With r²SCAN, we obtain for La3PtAu3 [C2/m] a heat of formation of -0.98 eV atom⁻¹.

With r²SCAN, we obtain for BaNb3S6 [P63/mcm] a hyperbolic bandwidth of 0.39 eV and an average interband contribution to Im(ε) in the 800–2500 nm range of 0.02.

Calculations on KPrTe4 [P4/nbm] with r2SCAN+rVV10 shifted to the HSE06 gap yield an index of refraction at 589 nm for light polarized perpendicular to the c-axis of 4.68 and a refractive index n_c at 589 nm of 2.71.

Calculations on Hf3Ir5B2 [P4/mbm] with r²SCAN yield a NN Ir–B separation of 2.29 Å, a NN Hf–B separation of 2.68 Å and a NN Hf–Ir separation of 2.73 Å.